Calculated properties

PBE run on CoTa2 (Fm-3m), on the lattice of CoCu2 finished: mean density of states in a window of roughly ±0.2 eV centred on E_F = 1.201 states/eV per atom, mean magnitude of the group velocity on the Fermi surface = 3.842 10⁵ m/s, maximum atom-resolved spin moment = 0.000 μB
LDA run on Ca2CdSb (Amm2) finished: bulk modulus = 44 GPa
PET-OMat-S (machine-learned potential) run on PbGeSTe (#160) finished: C44 = 16.70 GPa, VRH Poisson's ratio = 0.271, longitudinal acoustic velocity (polycrystalline average) = 2.824 km s⁻¹, transverse elastic wave velocity in the polycrystal = 1.583 km s⁻¹, Debye temperature from elastic constants = 172.4 K
revPBE run on PdAu (R-3m) finished: mean magnitude of the group velocity on the Fermi surface = 5.163 10⁵ m/s
LDA run on PbOS (#129) finished: lowest optical-branch frequency at the BZ center (negative for an imaginary mode) = -152.6 cm⁻¹
PBEsol run on ordered Hf₀.₂₅Zr₀.₂₅Ti₀.₅Si (#6), +3.6% biaxial strain in the (001) plane finished: mean density of states in a window of roughly ±0.2 eV centred on E_F = 0.309 states/eV per atom, E_strain = 33.88 meV atom⁻¹, mean in-plane stress (negative in compression) = 9.103 GPa
PBEsol run on PbSi₅ (#156), -2.4% uniaxial strain along [0001] finished: average lateral strain = 0.549 %
PBEsol run on Cs₂MnTe₂ (#72), -4.5% uniaxial strain along [010] finished: maximum atom-resolved spin moment = 4.069 μB, E_strain = 8.413 meV atom⁻¹, σ_uniaxial (tensile > 0) = -1.413 GPa
PBEsol run on Sn₂SbI (#187) finished: atomic volume = 32.7 Å^3/atom
PBEsol run on Ni₃Cd₃Te₄ (#6) finished: mean density of states in a window of roughly ±0.2 eV centred on E_F = 0.479 states/eV per atom
PBE run on NaMn₇O₇F (#156) (remark: not the ground state) finished: heat of formation = -1.46 eV/atom
GW (G0W0@PBEsol) run on SrTiO₃ (#38), -1% biaxial strain in the (010) plane finished: calculated band gap = 3.62 eV [experiment: SrTiO3 (perovskite): band gap = 3.2 eV (n-type anode, band-gap light photon energy)]